Simulation summary

amorphous InGaZnO4 of low density (5.24 g/cm³), O atom (bonded to 1 Ga and 2 Zn; 3.07 Å from the defect) at an O vacancy (charge +2; the missing O was bonded to 2 Ga and 1 Zn; nearest metals Zn at 2.8 Å, Ga at 3.0 Å, Ga at 3.1 Å, Ga at 3.1 Å and Zn at 3.1 Å) by HSE06 on r²SCAN geometries (remark: such values missed their lab check; a learned potential made the glass; includes a lasting rearrangement of the glass; the sign means little, as η is near 1) => ¹⁷O QCC (C_Q) 5.45 MHz